ScYLa2O6 (No. 14), (001) biaxial strain, ε = -0.8% / PBEsol / elastic strain energy 1.702 meV/atom / direction-averaged in-plane stress σ_ip (positive for tension) -2.283 GPa
CoMo5Ti2 (No. 47), +1% axial strain in the [100] direction / EAM (force field) / elastic strain energy 1.110 meV/atom / σ (uniaxial, tension positive) 2.272 GPa
NiYSb (No. 216), (001) biaxial strain, ε = -0.8% / LDA / elastic strain energy 2.096 meV/atom / direction-averaged in-plane stress σ_ip (positive for tension) -2.065 GPa
β-dialuminium titanium pentaoxide, (001) biaxial strain, ε = -1.2% / SevenNet-0 (machine-learned potential) / elastic strain energy 3.412 meV/atom / direction-averaged in-plane stress σ_ip (positive for tension) -4.405 GPa
AgCu2 (Cmcm), +3% shear strain between [100] and [010] / MACE-MPA-0 (machine-learned potential) / elastic strain energy 1.863 meV/atom / shear stress 1.410 GPa
FeSi-type ruthenium monosilicide, +0.8% axial strain in the [110] direction / PET-OMAD-S (machine-learned potential) / elastic strain energy 0.566 meV/atom / σ (uniaxial, tension positive) 1.845 GPa
ZnSnBi2 (Pmmn), +2% uniaxial strain along [001], other dimensions held / MACE-MPA-0 (machine-learned potential) / elastic strain energy 2.036 meV/atom / σ (uniaxial, tension positive) 1.140 GPa
PtSn2S3Se3 (No. 156), (0001) biaxial strain, ε_∥ = +1.6%, ε_⊥ = 0 / rev-vdW-DF2 / elastic strain energy 5.711 meV/atom / direction-averaged in-plane stress σ_ip (positive for tension) 2.494 GPa
HfMnAu6 (C2/m), +2.4% uniaxial strain along [010] / PET-OMat-S (machine-learned potential) / elastic strain energy 2.073 meV/atom / σ (uniaxial, tension positive) 1.641 GPa
NbCoCu4 (F-43m), -1.5% biaxial strain in the (001) plane / PBEsol / elastic strain energy 6.093 meV/atom / direction-averaged in-plane stress σ_ip (positive for tension) -5.511 GPa
CuAg7 (No. 123), (110) biaxial strain, ε = +1% / EAM (force field) / elastic strain energy 0.820 meV/atom / direction-averaged in-plane stress σ_ip (positive for tension) 0.781 GPa
Al3Ga4P6As (No. 160), (10-10) biaxial strain, ε = +0.5% / PET-OMAD-S (machine-learned potential) / elastic strain energy 0.483 meV/atom / direction-averaged in-plane stress σ_ip (positive for tension) 0.756 GPa
Zn4Hg2Cd2SeS7 (No. 6), +3% [010]/[001] shear strain / PET-OMAD-S (machine-learned potential) / elastic strain energy 1.135 meV/atom / shear stress 0.523 GPa
GaAgTi (No. 194), (0001) biaxial strain, ε_∥ = +1.5%, ε_⊥ = 0 / PBEsol (remark: doubtful) / elastic strain energy 6.537 meV/atom
Sn8AuNi (No. 21), (001) biaxial strain, ε_∥ = -3%, ε_⊥ = 0 / PBEsol (remark: doubtful) / elastic strain energy 24.15 meV/atom
zinc-blende CdS (F-43m), +2% uniaxial strain along [110] / Stillinger-Weber (force field) / elastic strain energy 3.147 meV/atom / σ (uniaxial, tension positive) 2.015 GPa
tetrapotassium cadmium hexachloride (No. 167), (0001) biaxial strain, ε = -1.5% / MACE-MPA-0 (machine-learned potential) / elastic strain energy 1.424 meV/atom / direction-averaged in-plane stress σ_ip (positive for tension) -0.511 GPa
L1₁-ordered CuPt, -1% axial strain in the [11-20] direction / MACE-MPA-0 (machine-learned potential) / elastic strain energy 1.025 meV/atom / σ (uniaxial, tension positive) -2.401 GPa
C2H6Hg (No. 14), +3.38% [001]/[010] shear strain / rVV10 / elastic strain energy 0.239 meV/atom / shear stress 0.240 GPa
Hg3GeO4 (No. 1), (100) biaxial strain, ε_∥ = +1.5%, ε_⊥ = 0 / r²SCAN+D3(BJ) / elastic strain energy 4.247 meV/atom / direction-averaged in-plane stress σ_ip (positive for tension) 2.859 GPa
BiSbP2Te6 (No. 8), (100) biaxial strain, ε = -4.5% / r²SCAN+D3(BJ) / elastic strain energy 30.46 meV/atom / direction-averaged in-plane stress σ_ip (positive for tension) -3.635 GPa / density of electronic states g(E) within roughly 0.2 eV on either side of the Fermi level 0.031 states/eV per atom
ilmenite-type magnesium metagermanate, uniaxial strain ∥ [1-100]: -1.5%, transverse dimensions constant / optPBE-vdW / elastic strain energy 2.681 meV/atom / σ (uniaxial, tension positive) -5.284 GPa
TaLa3S7 (No. 63), (001) biaxial strain, ε = +3% / PBEsol / elastic strain energy 17.02 meV/atom / direction-averaged in-plane stress σ_ip (positive for tension) 3.983 GPa
alpha-gallium sesquioxide, (10-10) biaxial strain, ε = -2.4% / MACE-MPA-0 (machine-learned potential) / elastic strain energy 12.04 meV/atom / direction-averaged in-plane stress σ_ip (positive for tension) -8.274 GPa
Ag4CaBa3Se2Te2F4 (No. 107), (001) biaxial strain, ε_∥ = +2.4%, ε_⊥ = 0 / SevenNet-l3i5 (machine-learned potential) / elastic strain energy 7.965 meV/atom / direction-averaged in-plane stress σ_ip (positive for tension) 2.121 GPa
Al4SiO8 (C2/m), -3.6% biaxial strain in the (001) plane / r2SCAN (remark: doubtful: two programs disagree under PBEsol) / elastic strain energy 32.76 meV/atom
PtSrGe3 (No. 107), (001) biaxial strain, ε_∥ = -4.5%, ε_⊥ = 0 / PET-OMat-S (machine-learned potential) / elastic strain energy 51.75 meV/atom / direction-averaged in-plane stress σ_ip (positive for tension) -9.641 GPa
Sc4CdCu2Zn (R-3m), -1.5% biaxial strain in the (0001) plane / PET-OMat-S (machine-learned potential) / elastic strain energy 4.160 meV/atom / direction-averaged in-plane stress σ_ip (positive for tension) -2.389 GPa
Sn7Ge7Si2 (P3m1), -1% biaxial strain in the (10-10) plane / SOGGA / elastic strain energy 2.263 meV/atom / direction-averaged in-plane stress σ_ip (positive for tension) -1.261 GPa
Pt2Fe2V (No. 12), -1% axial strain in the [010] direction / PET-OMat-S (machine-learned potential) / elastic strain energy 0.365 meV/atom / σ (uniaxial, tension positive) -0.850 GPa
Zn2CuBa (No. 63), (100) biaxial strain, ε = +1% / r2SCAN / elastic strain energy 1.030 meV/atom / direction-averaged in-plane stress σ_ip (positive for tension) 0.822 GPa
Cu2CdGeTe4 (I-42m), +1.2% biaxial strain in the (001) plane / SOGGA / elastic strain energy 1.331 meV/atom / direction-averaged in-plane stress σ_ip (positive for tension) 0.675 GPa